At the PBE0-D3(BJ)/SMD//B3LYP-D4 with no outer waters level, the aqueous conversion of [Ca(C2H4O7P2)(H2O)5]²⁻ (pentagonal bipyramidal, singlet, ligand bound by 2 phosphoryl O, protonated at alcohol O) to [Ca(C2H4O7P2)(H2O)4]²⁻ (pentagonal bipyramidal, singlet, ligand bound by 3 phosphoryl O, protonated at alcohol O) (balanced by liquid water; ligand, in any protonation state: 1-hydroxyethane-1,1-diphosphonate) (remark: not checked against measurements) shows a standard Gibbs energy difference (products − reactants) at 25 °C of 0.2 kJ mol⁻¹.
At the LC-ωPBE-D3(BJ)/SMD//B3LYP-D4 with no outer waters level, the aqueous conversion of [Sc(SO4)2(H2O)4]⁻ (pentagonal bipyramidal, singlet, ligand bound by 3 sulfuryl O) to [Sc(SO4)2(H2O)4]⁻ (octahedral, singlet, ligand bound by 2 sulfuryl O) (ligand, in any protonation state: sulfate) (remark: not checked against measurements) shows a standard Gibbs energy difference (products − reactants) at 25 °C of 3.6 kJ mol⁻¹.
According to LC-ωPBE-D3(BJ)/SMD//B3LYP-D4 with no outer waters, the aqueous conversion of [MnBr(H2O)5]⁺ (octahedral, sextet) to [MnBr(H2O)4]⁺ (trigonal bipyramidal, sextet) (balanced by liquid water) (remark: not checked against measurements) has a standard Gibbs energy difference (products − reactants) at 25 °C of 7.5 kJ mol⁻¹.
According to ωB97M-V/SMD//B3LYP-D4 with 12 explicit outer waters and a learned potential's vibrations, the aqueous conversion of [Sc(C5H7O2)(OH)(H2O)3]⁺ (octahedral, singlet, ligand bound by 2 carbonyl O) to [Sc(C5H7O2)(OH)(H2O)4]⁺ (capped trigonal prismatic, singlet, ligand bound by 2 carbonyl O) (balanced by liquid water; ligand, in any protonation state: acetylacetonate) (remark: not checked against measurements; unsure by about 10 kJ/mol) has a standard Gibbs energy difference (products − reactants) at 25 °C of 5.0 kJ mol⁻¹.
According to ωB97M-V/SMD//B3LYP-D4 with no outer waters, the aqueous conversion of [NbO(H3SiO4)2(OH)(H2O)2] (distorted octahedral, singlet, ligand bound by 2 O, protonated at O ×6) to [NbO(H3SiO4)2(OH)(H2O)] (octahedral, singlet, ligand bound by 2 O and 1 OH, protonated at O ×5 and coordinated O) (balanced by liquid water; ligand, in any protonation state: silicate) (remark: not checked against measurements) has a standard Gibbs energy difference (products − reactants) at 25 °C of 17.5 kJ mol⁻¹.
According to ωB97M-V/SMD//B3LYP-D4 with no outer waters, the aqueous conversion of [Mo(H3SiO4)(OH)3(H2O)] (trigonal bipyramidal, triplet, ligand bound by 1 O, protonated at O ×3) to [Mo(H3SiO4)(OH)3(H2O)2] (octahedral, triplet, ligand bound by 1 O, protonated at O ×3) (balanced by liquid water; ligand, in any protonation state: silicate) (remark: not checked against measurements) has a standard Gibbs energy difference (products − reactants) at 25 °C of 2.9 kJ mol⁻¹.
According to PBE0-D3(BJ)/SMD//B3LYP-D4 with no outer waters, the aqueous conversion of [Bi(C2O4)(OH)(H2O)3] (pentagonal pyramidal, singlet, ligand bound by 2 carboxyl O) to [Bi(C2O4)(OH)(H2O)] (seesaw, singlet, ligand bound by 2 carboxyl O) (balanced by liquid water; ligand, in any protonation state: oxalate) (remark: not checked against measurements) has a standard Gibbs energy difference (products − reactants) at 25 °C of -6.5 kJ mol⁻¹.
According to LC-ωPBE-D3(BJ)/SMD//B3LYP-D4 with no outer waters, the aqueous conversion of [Ba(H2PO4)(H2O)8]⁺ (capped square antiprismatic, singlet, ligand bound by 1 phosphoryl O, protonated at phosphoryl O ×2) to [Ba(H2PO4)(H2O)6]⁺ (square antiprismatic, singlet, ligand bound by 1 phosphoryl O and 1 phosphoryl OH, protonated at coordinated phosphoryl O and phosphoryl O) (balanced by liquid water; ligand, in any protonation state: phosphate) (remark: not checked against measurements) has a standard Gibbs energy difference (products − reactants) at 25 °C of -24.5 kJ mol⁻¹.
According to r2SCAN-D4/SMD//B3LYP-D4 with no outer waters, the aqueous conversion of [GeF(OH)(H2O)2] (seesaw, singlet) to [GeF(OH)(H2O)] (trigonal pyramidal, singlet) (stoichiometry completed with H₂O(l)) (remark: not checked against measurements) has a standard Gibbs energy difference (products − reactants) at 25 °C of -14.9 kJ mol⁻¹.
At the ωB97M-V/SMD//B3LYP-D4 with no outer waters level, the aqueous conversion of [Co(CH2N5)(CH3N5)(OH)(H2O)3]⁺ (octahedral, singlet, ligand bound by 2 ring N, protonated at ring N) to [Co(CH2N5)2(H2O)4]⁺ (octahedral, singlet, ligand bound by 2 ring N) (balanced by liquid water; ligand, in any protonation state: 5-aminotetrazolate) (remark: not checked against measurements) shows a standard Gibbs energy difference (products − reactants) at 25 °C of 16.4 kJ mol⁻¹.
At the ωB97M-V/SMD//B3LYP-D4 with no outer waters level, the aqueous conversion of [Hf(C4H5NO4)(OH)2(H2O)3] (dodecahedral, singlet, ligand bound by 1 amine N and 2 carboxyl O) to [Hf(C4H5NO4)(OH)2(H2O)] (octahedral, singlet, ligand bound by 1 amine N and 2 carboxyl O) (balanced by liquid water; ligand, in any protonation state: iminodiacetate) (remark: not checked against measurements) shows a standard Gibbs energy difference (products − reactants) at 25 °C of -11.2 kJ mol⁻¹.
According to LC-ωPBE-D3(BJ)/SMD//B3LYP-D4 with no outer waters, the aqueous conversion of [Zr(C6H5O7)(OH)2(H2O)2]⁻ (capped octahedral, singlet, ligand bound by 1 alcohol O and 2 carboxyl O, protonated at carboxyl O) to [Zr(C6H5O7)(OH)2(H2O)]⁻ (octahedral, singlet, ligand bound by 1 alcohol OH and 2 carboxyl O, protonated at coordinated alcohol O) (balanced by liquid water; ligand, in any protonation state: citrate) (remark: not checked against measurements) has a standard Gibbs energy difference (products − reactants) at 25 °C of -9.1 kJ mol⁻¹.
According to ωB97M-V/SMD//B3LYP-D4 with no outer waters, the aqueous conversion of [Cu(C3H4N2)2(OH)(H2O)2]⁺ (square pyramidal, doublet, ligand bound by 2 ring N, protonated at ring N ×2) to [Cu(C3H4N2)2(OH)(H2O)]⁺ (square planar, doublet, ligand bound by 2 ring N, protonated at ring N ×2) (balanced by liquid water; ligand, in any protonation state: imidazole) (remark: not checked against measurements) has a standard Gibbs energy difference (products − reactants) at 25 °C of 2.2 kJ mol⁻¹.
According to LC-ωPBE-D3(BJ)/SMD//B3LYP-D4 with no outer waters, the aqueous conversion of [TaO(C2O4)(OH)3]²⁻ (distorted octahedral, singlet, ligand bound by 2 carboxyl O) to [Ta(C2O4)(OH)5]²⁻ (pentagonal bipyramidal, singlet, ligand bound by 2 carboxyl O) (balanced by liquid water; ligand, in any protonation state: oxalate) (remark: not checked against measurements) has a standard Gibbs energy difference (products − reactants) at 25 °C of 30.7 kJ mol⁻¹.
At the PBE0-D3(BJ)/SMD//B3LYP-D4 with no outer waters level, the aqueous conversion of [Zr(C4H4O4)(OH)2(H2O)2] (distorted octahedral, singlet, ligand bound by 2 carboxyl O) to [Zr(C4H5O4)(OH)3(H2O)2] (octahedral, singlet, ligand bound by 1 carboxyl O, protonated at carboxyl O) (balanced by liquid water; ligand, in any protonation state: succinate) (remark: not checked against measurements) shows a standard Gibbs energy difference (products − reactants) at 25 °C of -1.5 kJ mol⁻¹.
At the r2SCAN-D4/SMD//B3LYP-D4 with no outer waters level, the aqueous conversion of [TiO(C2H4O2)(OH)2]²⁻ (distorted square pyramidal, singlet, ligand bound by 2 alcohol O) to [TiO(C2H5O2)(OH)3]²⁻ (square pyramidal, singlet, ligand bound by 1 alcohol O, protonated at alcohol O) (balanced by liquid water; ligand, in any protonation state: ethylene glycol) (remark: not checked against measurements) shows a standard Gibbs energy difference (products − reactants) at 25 °C of 9.8 kJ mol⁻¹.